| compound | space group | case | functional | remark | WF [eV] |
|---|---|---|---|---|---|
| LaSb2 | P4/nmm | (100) surface, 13.6 Å film | PBEsol | - | 2.97 |
| Pt4PdZn5 | No. 123 | (101) facet, 11.2 Å film | HSE06 | - | 4.13 |
| B2NP | No. 115 | (100) facet, 10.1 Å film | TPSS | doubtful | 4.85 |
| Sn5S6 | No. 12 | (010) facet, 5.6 Å film | r²SCAN | - | 4.91 |
| Pu | No. 70 | (010) facet, 9.7 Å film | HSE06 | - | 3.09 |
| Na2PtS2 | No. 71 | (010) facet, 9.9 Å film | rev-vdW-DF2 | - | 4.83 |
| BaBi3 | Pm-3m | (311) surface, 4.6 Å film | PBEsol | doubtful | 2.92 |
| Sn2S3Te | - | Nb substituting for Sn (next to 4 S and 2 Te) in a sheet, 1 in 12 | HSE06 | - | 5.61 |
| Sr4Mg3Zn2 | - | (110)-oriented film, about 8 Å thick (on the ordered crystal's own axes) | PBEsol | - | 2.68 |
| Fe2Co3Ni2 | - | (100)-oriented film, about 8 Å thick (on the ordered crystal's own axes), with Ru for the outermost Fe | HSE06 | - | 4.06 |
| Y3C2 | No. 166 | (11-20) facet, 7.2 Å film | r²SCAN+SOC | - | 2.42 |
| MgTi4N5 | No. 71 | (010) facet, 8.4 Å film | HSE06 | - | 2.61 |
| Y4RuIr2 | No. 166 | (0001) facet, 15.5 Å film | r²SCAN | - | 2.78 |
| La2Rh2In | No. 127 | (100) facet, 11.4 Å film | r²SCAN | - | 2.45 |
| CrRu3 | No. 59 | (001) facet, 4.6 Å film | r²SCAN+rVV10 | - | 4.91 |
| Ir2Zn2B | No. 127 | (100) facet, 8.5 Å film | LDA | - | 4.24 |
| Ir5Pt | No. 123 | (110) facet, 3.8 Å film | PBEsol | - | 5.85 |
| CaNiSb2 | No. 129 | (100) facet, 8.6 Å film | LDA | doubtful | 4.13 |
| Hf2S3 | No. 148 | (11-20) facet, 6.1 Å film | r²SCAN | - | 4.57 |
| Sr2IrO3 | - | (100)-oriented film, about 7 Å thick (on the ordered crystal's own axes), with Cu for the outermost Ir | PBEsol | doubtful | 2.53 |
| TiCo | No. 62 | (100) facet, 13.0 Å film | LDA | - | 3.65 |
| ZrRuRhGa | No. 216 | (110) facet, 6.6 Å film | r²SCAN+SOC | - | 4.20 |
| HfTaGe | I4/mmm | (001) surface, 14.6 Å film | SOGGA | - | 3.27 |
| Sc2PtSn | No. 11 | (010) facet, 6.6 Å film | r²SCAN | - | 3.80 |
| B19 MoRh | - | (100) facet, 6.6 Å film | r²SCAN | - | 4.84 |
| Mg5Rh6Bi | No. 65 | (010) facet, 13.2 Å film | HSE06 | - | 4.26 |
| Hf2VCN2 | No. 156 | (11-20) facet, 6.3 Å film | PBEsol | - | 3.51 |
| ThIrBi | - | (110)-oriented film, about 7 Å thick, with Sc for the outermost Th | HSE06 | doubtful: this k-mesh is coarse for a metal | 3.93 |
| IrPdSi2 | No. 11 | (110) facet, 8.8 Å film | HSE06 | - | 4.77 |
| TiTa6Nb2 | No. 164 | (10-10) facet, 8.0 Å film | r²SCAN+SOC | - | 3.90 |
| Y3ScAg2 | No. 123 | (110) facet, 10.1 Å film | PBEsol | - | 3.17 |
| Cu3Au-type VPt3 | - | (311) facet, 4.7 Å film | PBEsol | - | 5.07 |